crystal  symmetry  theory  remark  formation energy [eV/atom]
AlGaAsSb  R3m  PET-OMat-S (machine-learned potential)  -  -0.26
Bi2Pt8Te  P4/mmm  DFT-PBE  doubtful: it includes the strain energy of another functional's geometry  -0.02